{"formula": "trigonal BiTeF", "sg": "P3m1", "xc": "mBJ", "electron effective mass m* [m_e]": 0.20}